crystal & space group & case & functional & remark & result \\
\hline
Fe$_{4}$B$_{3}$ & C2/c, no. 15 & (001) slab, 7.4 Å film & SevenNet-l3i5 (machine-learned potential) & - & specific surface energy 2.99 J m⁻² \\
Sc3Rh4Zn & R-3m & (10-10) surface, 5.1 Å film & DFT (r2SCAN) & - & mean NN distance 2.552 Å; slab thickness between the outermost nuclei 4.020 Å; shortest interatomic distance 2.447 Å \\
YbPt$_{3}$ & Pm$\bar{3}$m, no. 221 & - & r²SCAN+rVV10 & doubtful: it includes the strain energy of another functional's geometry & formation energy per atom -0.94 eV/atom \\
ZrTe$_{2}$ & P6$_{3}$mc, no. 186 & 2D sheet, 3 layers & HSE06+D3(BJ) & - & average DOS within approximately ±0.2 eV of the Fermi level 0.162 states/eV per atom \\
PH4I & P4/nmm & sheet, 1 layer & DFT (LDA) & doubtful: it includes the strain energy of another functional's geometry & formation energy per atom -0.15 eV/atom \\
Cu3AsS4 & Pmn21 & Fe substituting for As, 1 in 4 & HISS & - & average DOS within approximately ±0.4 eV of the Fermi level 0.115 states/eV per atom; spin polarization near E$_{F}$ 72.20 %; net spin magnetisation per cell 3 Bohr magnetons; largest local magnetic moment (spin contribution) 3.869 Bohr magnetons \\
Rb2AgCl7 & C2/m & - & DFT (r2SCAN) & - & average volume per atom 30.4 Å³/atom \\
Cu$_{3}$Si & P6$_{3}$/mmc, no. 194 & (0001) slab, 10.2 Å film & DFT (r2SCAN) & - & specific surface energy 1.26 J m⁻² \\